Computed values

Task: estimate the r2SCAN result for Sn2In7Ca2 in C2/m.
Answer: interband ε2 (0.5 eV) 166, interband ε2 (0.75 eV) 105, interband ε2 (1 eV) 70, interband ε2 (1.25 eV) 48, interband ε2 (1.5 eV) 34 and interband ε2 (2 eV) 20

Q: What does r2SCAN give for Pd12La4Ge in Im-3m?
A: The interband ε2 (3 eV) is 18 and the interband ε2 (5 eV) is 9.4.

Q: What does r2SCAN give for Cu3Pd4Ti2 in C2/m?
A: The interband ε2 (3 eV) is 23 and the interband ε2 (5 eV) is 6.4.

Task: estimate the r2SCAN result for CsCl-type AgYb.
Answer: interband ε2 (0.5 eV) 96, interband ε2 (0.75 eV) 53, interband ε2 (1 eV) 15, interband ε2 (1.25 eV) 11, interband ε2 (1.5 eV) 7.7 and interband ε2 (2 eV) 7.8

Q: What does r2SCAN give for PuRuAsH2 in Cmcm?
A: The interband ε2 (3 eV) is 9.4 and the interband ε2 (5 eV) is 10.

Task: estimate the r2SCAN result for CoMn4V5 in P4/mmm.
Answer: interband ε2 (3 eV) 24 and interband ε2 (5 eV) 9.3

Task: estimate the r2SCAN result for AuCu4La2Ge3 in P-4m2.
Answer: interband ε2 (0.5 eV) 54, interband ε2 (0.75 eV) 47, interband ε2 (1 eV) 35, interband ε2 (1.25 eV) 25, interband ε2 (1.5 eV) 22 and interband ε2 (2 eV) 14

Task: estimate the r2SCAN result for LaMg5Rh2 in Immm.
Answer: interband ε2 (0.5 eV) 100, interband ε2 (0.75 eV) 64, interband ε2 (1 eV) 38, interband ε2 (1.25 eV) 30, interband ε2 (1.5 eV) 19 and interband ε2 (2 eV) 12

Task: estimate the r2SCAN result for Bi2Zr3Hf in Cmmm.
Answer: interband ε2 (0.5 eV) 62, interband ε2 (0.75 eV) 44, interband ε2 (1 eV) 39, interband ε2 (1.25 eV) 30, interband ε2 (1.5 eV) 29 and interband ε2 (2 eV) 20

Q: What does r2SCAN+rVV10 give for Sn2Ca6NS in Fm-3m?
A: The interband ε2 (3 eV) is 10 and the interband ε2 (5 eV) is 4.1.

Task: estimate the r2SCAN result for InNi4Tm in F-43m.
Answer: interband ε2 (3 eV) 9.8 and interband ε2 (5 eV) 8.0

Task: estimate the r2SCAN result for La4NSeS2 in P2/m.
Answer: interband ε2 (0.5 eV) 49, interband ε2 (0.75 eV) 45, interband ε2 (1 eV) 18, interband ε2 (1.25 eV) 8.7, interband ε2 (1.5 eV) 4.5 and interband ε2 (2 eV) 1.8